{"compound": "monoclinic Cu2SeSnTe3Zn", "space_group": "Cm", "system": "+3% biaxial strain in the (001) plane", "method": "HSE", "energy relative to the unstrained structure [meV atom⁻¹]": 9.636, "average in-plane normal stress (+ tensile, − compressive) [GPa]": 1.811}
{"compound": "tetragonal ordered ZnSe0.8Te0.2", "space_group": "I-4m2", "system": "-1% biaxial strain in the (100) plane", "method": "Stillinger-Weber (force field)", "energy relative to the unstrained structure [meV atom⁻¹]": 1.929, "average in-plane normal stress (+ tensile, − compressive) [GPa]": -1.314}
{"compound": "monoclinic FMgO2Sb", "space_group": "P21/m", "system": "+1% uniaxial strain along [001]", "method": "rVV10", "energy relative to the unstrained structure [meV atom⁻¹]": 0.321, "uniaxial normal stress (compression negative) [GPa]": 0.709}
{"compound": "tetragonal strontium thioaluminate", "space_group": "I422", "system": "+1.6% biaxial strain in the (110) plane", "method": "PBEsol+D3(BJ)", "energy relative to the unstrained structure [meV atom⁻¹]": 3.760, "average in-plane normal stress (+ tensile, − compressive) [GPa]": 1.669}
{"compound": "Ba3SrAg4Se6", "space_group": "Cm", "system": "-1.5% biaxial strain in the (100) plane, other dimensions held", "method": "PET-OMat-S (machine-learned potential)", "energy relative to the unstrained structure [meV atom⁻¹]": 4.030, "average in-plane normal stress (+ tensile, − compressive) [GPa]": -1.576}
{"compound": "rhombohedral aluminium carbide", "system": "+3% uniaxial strain along [11-20]", "method": "PET-MAD-S 1.6 (machine-learned potential)", "energy relative to the unstrained structure [meV atom⁻¹]": 8.103, "uniaxial normal stress (compression negative) [GPa]": 7.453}
{"compound": "rhombohedral ordered Mg0.5Cd0.5O", "space_group": "R3m", "system": "+3.6% biaxial strain in the (0001) plane", "method": "GGA-PBEsol", "energy relative to the unstrained structure [meV atom⁻¹]": 17.26, "average in-plane normal stress (+ tensile, − compressive) [GPa]": 5.484}
{"compound": "pyrite-type lead(IV) oxide", "system": "+1.5% shear strain between [110] and [001]", "method": "r²SCAN", "energy relative to the unstrained structure [meV atom⁻¹]": 0.670, "shearing stress [GPa]": 1.116}
{"compound": "Cu2InGaSe2Te2", "space_group": "C2", "system": "+3% biaxial strain in the (001) plane", "method": "PET-OMAD-S (machine-learned potential)", "energy relative to the unstrained structure [meV atom⁻¹]": 14.01, "average in-plane normal stress (+ tensile, − compressive) [GPa]": 2.863}
{"compound": "tetragonal platinum monosulfide", "space_group": "P42/m", "system": "-3% uniaxial strain along [110]", "method": "GFN1-xTB (tight binding)", "energy relative to the unstrained structure [meV atom⁻¹]": 2.659, "uniaxial normal stress (compression negative) [GPa]": -1.585}
{"compound": "tetragonal AgFPbSe", "space_group": "P4/nmm", "system": "-1.5% biaxial strain in the (001) plane, other dimensions held", "method": "N12", "energy relative to the unstrained structure [meV atom⁻¹]": 5.181, "average in-plane normal stress (+ tensile, − compressive) [GPa]": -2.447}
{"compound": "tetragonal scheelite BVO", "space_group": "I41/a", "system": "+2% uniaxial strain along [001], other dimensions held", "method": "MACE-MPA-0 (machine-learned potential)", "energy relative to the unstrained structure [meV atom⁻¹]": 2.640, "uniaxial normal stress (compression negative) [GPa]": 3.043}
{"compound": "NiAs-type PtSn", "space_group": "P63/mmc", "system": "-0.75% biaxial strain in the (0001) plane", "method": "PET-OMat-S (machine-learned potential)", "energy relative to the unstrained structure [meV atom⁻¹]": 1.418, "average in-plane normal stress (+ tensile, − compressive) [GPa]": -1.464}
{"compound": "rhombohedral ordered Ga0.8Al0.2P0.2As0.8", "space_group": "R3m", "system": "-2.25% biaxial strain in the (0001) plane, other dimensions held", "method": "PET-OMat-S+D3(BJ) (machine-learned potential)", "energy relative to the unstrained structure [meV atom⁻¹]": 12.99, "average in-plane normal stress (+ tensile, − compressive) [GPa]": -4.373}
{"compound": "rhombohedral ordered In0.25Ga0.25Al0.5N", "space_group": "R3m", "system": "-3.6% biaxial strain in the (0001) plane", "method": "r²SCAN", "energy relative to the unstrained structure [meV atom⁻¹]": 43.16, "average in-plane normal stress (+ tensile, − compressive) [GPa]": -16.80}
{"compound": "trigonal Cd4Mg2S3Se3", "space_group": "P3m1", "system": "+2% biaxial strain in the (0001) plane", "method": "r²SCAN", "energy relative to the unstrained structure [meV atom⁻¹]": 5.603, "average in-plane normal stress (+ tensile, − compressive) [GPa]": 1.680}
{"compound": "zinc blende mercuric telluride", "system": "-0.5% uniaxial strain along [110]", "method": "GGA-PBEsol", "energy relative to the unstrained structure [meV atom⁻¹]": 0.087, "uniaxial normal stress (compression negative) [GPa]": -0.171}
{"compound": "tetragonal Mo8W", "space_group": "I4/mmm", "system": "+2.4% biaxial strain in the (100) plane", "method": "EAM (force field)", "energy relative to the unstrained structure [meV atom⁻¹]": 27.99, "average in-plane normal stress (+ tensile, − compressive) [GPa]": 11.55}
{"compound": "CdZn4Se5", "space_group": "R3m", "system": "-2.25% biaxial strain in the (0001) plane", "method": "r²SCAN+D3(BJ)", "energy relative to the unstrained structure [meV atom⁻¹]": 9.283, "average in-plane normal stress (+ tensile, − compressive) [GPa]": -2.892}
{"compound": "orthorhombic PtRb2Se2", "space_group": "Immm", "system": "+3.6% biaxial strain in the (100) plane", "method": "r²SCAN", "energy relative to the unstrained structure [meV atom⁻¹]": 12.88, "average in-plane normal stress (+ tensile, − compressive) [GPa]": 1.811}
{"compound": "CdSiP2", "space_group": "I-42d", "system": "-1% biaxial strain in the (001) plane", "method": "r²SCAN", "energy relative to the unstrained structure [meV atom⁻¹]": 1.506, "average in-plane normal stress (+ tensile, − compressive) [GPa]": -1.095}
{"compound": "monoclinic PtS2SeSn", "space_group": "C2/m", "system": "-2.25% biaxial strain in the (010) plane, other dimensions held", "method": "optB88-vdW", "energy relative to the unstrained structure [meV atom⁻¹]": 4.694, "average in-plane normal stress (+ tensile, − compressive) [GPa]": -1.412}
{"compound": "AlSb", "space_group": "P42/mnm", "system": "-0.5% uniaxial strain along [110]", "method": "GGA-PBEsol", "energy relative to the unstrained structure [meV atom⁻¹]": 0.117, "uniaxial normal stress (compression negative) [GPa]": -0.228}
{"compound": "B2NP", "space_group": "P3m1", "system": "+2% biaxial strain in the (10-10) plane", "method": "GFN1-xTB (tight binding)", "energy relative to the unstrained structure [meV atom⁻¹]": 12.18, "average in-plane normal stress (+ tensile, − compressive) [GPa]": 10.43}
{"compound": "tetragonal Al3As2N", "space_group": "I-4m2", "system": "+4.5% biaxial strain in the (001) plane, other dimensions held", "method": "GGA-PBEsol", "energy relative to the unstrained structure [meV atom⁻¹]": 47.41, "average in-plane normal stress (+ tensile, − compressive) [GPa]": 8.712}
{"compound": "rhombohedral BrCl2K", "space_group": "R-3m", "system": "+1.5% shear strain between [1-100] and [0001]", "method": "vdW-DF2", "remark": "doubtful: it relaxed to a cell whose proportions differ from the given one's by over 8%", "energy relative to the unstrained structure [meV atom⁻¹]": -0.013, "shearing stress [GPa]": -0.014}
{"compound": "orthorhombic AgCu3Ni", "space_group": "Imm2", "system": "+3% biaxial strain in the (001) plane", "method": "EAM (force field)", "energy relative to the unstrained structure [meV atom⁻¹]": 8.343, "average in-plane normal stress (+ tensile, − compressive) [GPa]": 3.352}
{"compound": "rhombohedral Ba2CuFO2", "space_group": "R-3m", "system": "+2% biaxial strain in the (0001) plane, other dimensions held", "method": "r²SCAN+D3(BJ)-ATM", "energy relative to the unstrained structure [meV atom⁻¹]": 7.177, "average in-plane normal stress (+ tensile, − compressive) [GPa]": 2.588}
{"compound": "CsAuCdSe2", "space_group": "Cmme", "system": "+0.75% biaxial strain in the (001) plane", "method": "PET-OMAD-S (machine-learned potential)", "energy relative to the unstrained structure [meV atom⁻¹]": 0.221, "average in-plane normal stress (+ tensile, − compressive) [GPa]": 0.162}
{"compound": "Sr3Ca3GeO8", "space_group": "C2/m", "system": "-3% biaxial strain in the (001) plane", "method": "rigid-ion Morse (force field)", "energy relative to the unstrained structure [meV atom⁻¹]": 21.15, "average in-plane normal stress (+ tensile, − compressive) [GPa]": -7.903}
{"compound": "Ta2O5", "space_group": "Pmmn", "system": "+1% uniaxial strain along [001]", "method": "PET-MAD-S 1.6 (machine-learned potential)", "energy relative to the unstrained structure [meV atom⁻¹]": 1.421, "uniaxial normal stress (compression negative) [GPa]": 3.144}
{"compound": "c-boron nitride", "system": "+3.6% uniaxial strain along [111]", "method": "non-SCC DFTB (tight binding)", "energy relative to the unstrained structure [meV atom⁻¹]": 14.62, "uniaxial normal stress (compression negative) [GPa]": 18.84}